Formula & System & Theory & Remark & Result \\
\hline
β-Si3N4(0001) surface with 6.0 NH2 and 6.0 NH groups per nm² & etch step (*N)2(*NH)Si(NH2) + HF(g) + HF(g) → (*N)(*NH)SiF(NH2) + *NH + HF(g) (HF breaking the Si-N back bond (to *N), with a second HF as the proton's relay), simulation cell with a 1.50 nm² cross-section parallel to the surface & ωB97M-V//r2SCAN+rVV10 & r2SCAN+rVV10 missed its lab check on barriers; a better way to the gas may need less; a higher saddle may lie on the way; the saddle covers only a later part of the step & overall energy barrier, desorption included (largest energy rise from any state to any later state) 2.04 eV \\
(101) face of α-cristobalite (SiO2) bearing 4.9 single silanols (≡Si–OH) per square nanometre & reaction O-Si(OEt)3* + OH → O-Si(OEt)2(OCHMe)* + H2O (hydrogen abstraction by a radical; following O-H* + Si(OEt)4 → O-Si(OEt)3* + EtOH; the grafted Si is bonded to one O of the surface), calculated in a cell of 1.63 square nanometers & HSE06-D3(BJ)//r2SCAN+rVV10 with a CCSD(T) cluster correction & not checked against measurements; no saddle was found & overall activation energy (maximum energy increase from any state to any later state, including desorption) 0.62 eV \\
monoclinic ZrO2(001) surface bearing 7.5 bridging OH groups per nm² & etch step *Zr + *OH + HF(g) + HF(g) → *Zr-F + HF(g) + H2O(g) (HF turning OH into H2O, with a second HF as the proton's relay), computational cell spanning 1.07 nm² in the surface plane & rev-vdW-DF2//r2SCAN+rVV10 & not checked against measurements; a better way to the gas may need less; no saddle was found; the barrier from the intact adsorbed state is unknown & overall activation energy (maximum energy rise from any state to any later state, desorption included) 1.77 eV \\
near-surface diffusion of atomic N into the Ru(10-10) slab & N_ads → N_sub for the weakest-bound of 3 adatoms per cell (4.3 atoms nm⁻²), minimum-energy sites, subsurface site taken within the first 2.15 Å, coadsorbates staying on the surface & BEEF-vdW on rescaled rev-vdW-DF2 geometries & not checked against measurements & zero-point-exclusive overall barrier height 1.53 eV \\